DFT results

When the dissociation step *CHCHCHCHC → *CHCHCH + *CHC on the (110) facet of NiAl terminated by both Al and Ni is calculated with RPBE//rev-vdW-DF2, the ETS − EIS, with the adsorbed reactant as initial state is 1.55 eV.

We ran RPBE//rev-vdW-DF2 on Al(N(CH3)2)Cl* → Al(N(CH3)2)* + Cl* on Al-terminated Al3Ti(110) (remark: the top lies below the separated reactants or products) and found that its ETS − EIS, with the adsorbed reactant as initial state is 0.85 eV.

When the loss of one H atom from adsorbed CH2N to the Ru(10-15) surface, leaving HCN* and H* is calculated with r²SCAN+rVV10//rev-vdW-DF2 (remark: the same calculation in rev-vdW-DF2 missed its lab check), the ETS − EIS, with the adsorbed reactant as initial state is 0.25 eV.

We ran r²SCAN+rVV10//rev-vdW-DF2 on the surface reaction SiH2CH3(a) → CH3(a) + SiH2(a) over Ni-terminated Ni2Si(100) (δ phase, axes b < a < c) (remark: the same calculation in rev-vdW-DF2 missed its lab check) and found that its ETS − EIS, with the adsorbed reactant as initial state is 1.11 eV.

When the reaction cyclo[CH2CH2CH2CHCH]* → cyclo[CH2CH2CHCHCH]* + H* on Mo(111) is calculated with optB88-vdW//rev-vdW-DF2 (remark: the same calculation in rev-vdW-DF2 missed its lab check), the ETS − EIS, with the adsorbed reactant as initial state is 0.34 eV and the TS energy vs. gas-phase reactant is -1.30 eV.

We ran optB88-vdW//rev-vdW-DF2 on the reaction MoO(OH)Cl2* → Mo(OH)Cl2* + O* on Mo/N-terminated β-Mo2N(001) (remark: the same calculation in rev-vdW-DF2 missed its lab check; the program warned about an electronic state) and found that its ETS − EIS, with the adsorbed reactant as initial state is 1.60 eV.

When the reaction Ni(PF3)4* → Ni(PF3)3* + PF3* on Ni/Si-terminated NiSi(111) precovered with 13.0 Si per nm² (1.54 nm² cell) is calculated with rev-vdW-DF2 (remark: this method missed its lab check on clean surfaces' barriers; the surface itself rearranges; the search may have missed a lower arrangement of the layer), the ETS − EIS, with the adsorbed reactant as initial state is 0.75 eV, the Ea of the reverse step, with the products adsorbed apart as the reference is 1.21 eV and the TS energy vs. gas-phase reactant is 0.19 eV.

When the dissociation step *Co(CH2CHCH2)(CO)2 → *Co(CH2CHCH2)(CO) + *CO on the (100) facet of CoSi terminated by both Co and Si is calculated with RPBE//rev-vdW-DF2 (remark: the barrier may be too low, as DFT didn't follow the whole path), the ETS − EIS, with the adsorbed reactant as initial state is 0.13 eV.

When the loss of one H atom from adsorbed CH3CHCH2 to the Rh(111) surface, leaving CH3CHCH* and H* is calculated with r²SCAN+rVV10//rev-vdW-DF2 (remark: the same calculation in rev-vdW-DF2 missed its lab check; the slab's lower magnetic state isn't used), the ETS − EIS, with the adsorbed reactant as initial state is 0.41 eV and the TS energy vs. gas-phase reactant is -1.13 eV.

When the transfer of SiCl2 from adsorbed cyclo[C(CH2CH3)(SiCl2)CHCHCHCH] to the Si-terminated (111) face of NiSi2 to leave an adsorbed EtCp ligand is calculated with optB88-vdW//rev-vdW-DF2 (remark: the same calculation in rev-vdW-DF2 missed its lab check), the ETS − EIS, with the adsorbed reactant as initial state is 1.44 eV.

We ran optB88-vdW//rev-vdW-DF2 on the reaction Ta(HBr)N* → TaN* + HBr* on N-terminated ε-TaN(10-11) (remark: the same calculation in rev-vdW-DF2 missed its lab check; further bonds break past the saddle) and found that its ETS − EIS, with the adsorbed reactant as initial state is 0.89 eV.

When the reaction cyclo[CH2CH2CH2CH2CH2]* → cyclo[CH2CH2CH2CH2CH]* + H* on Si-terminated TiSi(210) (axes b < c < a) is calculated with rev-vdW-DF2 (remark: this method missed its lab check), the ETS − EIS, with the adsorbed reactant as initial state is 0.94 eV and the TS energy vs. gas-phase reactant is 0.40 eV.

When loss of the cyclic C(CHCH3)CHCHCHCH ligand from adsorbed Ir(cyclo-C(CHCH3)CHCHCHCH) to the Ir(211) surface, leaving Ir* is calculated with optB88-vdW//rev-vdW-DF2 (remark: the same calculation in rev-vdW-DF2 missed its lab check; the saddle has no imaginary mode on a rigid slab), the ETS − EIS, with the adsorbed reactant as initial state is 0.93 eV.

When the reaction Si2* → 2 Si* on Al-terminated γ-TiAl(110) is calculated with RPBE//rev-vdW-DF2 (remark: the saddle has no imaginary mode on a rigid slab), the ETS − EIS, with the adsorbed reactant as initial state is 0.51 eV.

When the reaction CH3N(CH2)CH2* → CH3N(CH)CH2* + H* on Al/Ir-terminated IrAl(110) is calculated with optB88-vdW//rev-vdW-DF2 (remark: the same calculation in rev-vdW-DF2 missed its lab check), the ETS − EIS, with the adsorbed reactant as initial state is 1.00 eV.

We ran r²SCAN+rVV10//rev-vdW-DF2 on the reaction SiCl2CH3* → SiClCH3* + Cl* on Cu(111) (remark: the same calculation in rev-vdW-DF2 missed its lab check) and found that its ETS − EIS, with the adsorbed reactant as initial state is 0.21 eV.

When the reaction SiBr3CH3* → SiBr2CH3* + Br* on Si-terminated NbSi2(10-12) is calculated with rev-vdW-DF2 (remark: this method missed its lab check; the surface itself rearranges), the ETS − EIS, with the adsorbed reactant as initial state is 0.38 eV and the TS energy vs. gas-phase reactant is -0.11 eV.

When the reaction TiCp(NH)* → Ti(NH)* + (Cp)* on N/Ti-terminated TiN(100) is calculated with rev-vdW-DF2 (remark: this method missed its lab check), the ETS − EIS, with the adsorbed reactant as initial state is 2.04 eV.

We ran RPBE//rev-vdW-DF2 on the reaction TiCpCl* → Ti(Cp)* + Cl* on Si-terminated C54-TiSi2(111) and found that its ETS − EIS, with the adsorbed reactant as initial state is 0.21 eV.

We ran r²SCAN+rVV10//rev-vdW-DF2 on SiICH3* → CH3* + SiI* on the Si-terminated (10-11) surface of hexagonal MoSi2 (remark: the same calculation in rev-vdW-DF2 missed its lab check) and found that its ETS − EIS, with the adsorbed reactant as initial state is 1.28 eV.

We ran RPBE//rev-vdW-DF2 on CH3CH(CH3)NCHC(a) → CH3C(CH3)NCHC(a) + H(a) on the Si-terminated (111) face of CoSi2 and found that its ETS − EIS, with the adsorbed reactant as initial state is 1.47 eV.

When the loss of one Br atom from adsorbed AlHBr to the W(110) surface, leaving AlH* and Br* is calculated with optB88-vdW//rev-vdW-DF2 (remark: the same calculation in rev-vdW-DF2 missed its lab check), the ETS − EIS, with the adsorbed reactant as initial state is 0.28 eV.

When the reaction AlH2(EtCp)* → AlH(EtCp)* + H* on Al/Co-terminated CoAl(110) is calculated with RPBE//rev-vdW-DF2, the ETS − EIS, with the adsorbed reactant as initial state is 0.05 eV and the TS energy vs. gas-phase reactant is -1.88 eV.

We ran rev-vdW-DF2 on SiBr2I(a) → SiBr2(a) + I(a) on the Si-terminated (110) face of Mo3Si (remark: this method missed its lab check) and found that its ETS − EIS, with the adsorbed reactant as initial state is 0.12 eV.